crystal	space group	case	method	remark	result	experiment
Na2Sr3O4	R-3m	-	HSE06	-	calculated E_g (direct) 4.72 eV	-
Ta2O3F4	Cmcm	-	HSE06	-	calculated E_g (direct) 4.76 eV; calculated SOC-corrected band gap 4.71 eV; density 6.04 g cm⁻³	-
hexagonal Ga2SrP2	P6_3/mmc, no. 194	-	r2SCAN	-	conduction-band density of states effective mass 1.24 m₀; lightest principal electron mass 0.25 m₀; largest principal value of the conduction-band effective mass tensor 1.48 m₀; CB to CB+1 separation ΔE at the CBM k-point 0.18 eV; hole density-of-states effective mass 0.22 m₀; lowest hole effective mass in any crystal direction 0.09 m₀	-
scheelite-type lithium yttrium double tungstate	I-4, no. 82	-	r2SCAN	-	density 6.72 g cm⁻³; decomposition energy ΔE_d (compound minus competing phases) 22 meV/atom; cohesive energy (E_coh) 6.42 eV per atom	LiYW2O8 (wolframite type, P2/c): density 6.73 g/cm³ (single crystal)
hexagonal GaGeSe	P6_3mc, no. 186	-	r²SCAN+rVV10, averaged at 300 K	-	avg. m_h* 0.25 m₀	-
hexagonal Pt2RhSr3	P6_3/mcm, no. 193	-	r²SCAN+rVV10	the magnetic order is undecided	site magnetic moment (max.) 0.55 μ_B; volume magnetization μ_0M 0.03 T; absolute value of the spin polarization at E_F 32 %; energy of the lowest non-ferromagnetic order relative to the ferromagnetic state 3 meV per magnetic atom	-
orthorhombic bismuth orthotantalate	-	temperature: 300	Boltzmann equation in r²SCAN	-	isotropic average of the lattice thermal conductivity at room temperature at the r2SCAN level 3.43 W m⁻¹ K⁻¹; 300 K lattice thermal conductivity (LTC) in the lowest-κ direction from r2SCAN Boltzmann transport calculations 3.05 W m⁻¹ K⁻¹; max-to-min anisotropy ratio of the phonon thermal conductivity at room temperature from r²SCAN BTE calculations 1.36; r2SCAN average phonon linewidth-to-frequency ratio at room temperature 2.8 %; ratio of coherence conductivity κ_c to total lattice thermal conductivity κ_L at room temperature (BTE with the r2SCAN functional) 17 %	-
tetragonal ZnBePt2	P4/mmm, no. 123	-	phonons alone in r²SCAN, at 300 K	-	r2SCAN electron mean free path at room temperature 29.0 nm	-
monoclinic niobyl phosphate	P2_1/m, no. 11	-	a learned potential, harmonic, on a structure that the potential relaxed and DFT didn't	-	frequency of the softest zone-centre optic mode with a machine-learning interatomic potential (negative when imaginary) -191 cm⁻¹; ω_max(Γ) (MLIP, no LO-TO splitting) 1287 cm⁻¹; minimum phonon frequency over cell-doubling q-points with a machine-learned interatomic potential (negative values denote imaginary frequencies) -191 cm⁻¹; largest imaginary phonon frequency from a machine-learning potential (given as negative, 0 if none) -191 cm⁻¹; phonon ω_max (MLIP) 1318 cm⁻¹	-
orthorhombic AlIr2Y2Ge3	Immm, no. 71	-	r2SCAN	-	spin polarization P of the electric current (P < 0 for minority spin) 0.0 %; ħω_p (minimum over directions) 1.47 eV; highest Drude plasma frequency along any direction 5.08 eV; ρ × λ 23.5 10⁻¹⁶ Ω m²; ρλ along the best axis 10.8 10⁻¹⁶ Ω m²; product of bulk resistivity and mean free path along the least favourable axis 91.0 10⁻¹⁶ Ω m²	-
tetragonal HgTh	P4/mmm, no. 123	-	r2SCAN	-	net spin moment 0.00 μ_B/atom	-
Sr2(BH4)I3	Pm	-	HSE06	-	calculated E_gap 4.75 eV	-
tetragonal PtLaGe	I4_1md, no. 109	-	r2SCAN	-	net spin moment 0.00 μ_B/atom	-
cubic AlAgLi2	Fm-3m, no. 225	-	r2SCAN	-	net spin moment 0.00 μ_B/atom	-
AgBi(IO3)4	Cc	-	rev-vdW-DF2	-	net spin moment 0.00 μ_B/atom	-
trigonal potassium germanium fluoride	-	-	r2SCAN	-	density 3.50 g cm⁻³; cohesive energy (E_coh) 4.21 eV per atom	density 3.32 g/cm³